Computed values

formula & symmetry & method & permittivity at 633 nm (ε1) & permittivity at 633 nm (ε2) \\
\hline
Bi1 Ga1 P1 Sr2 & No. 11 & r²SCAN+rVV10 & 4.9 & 8.5 \\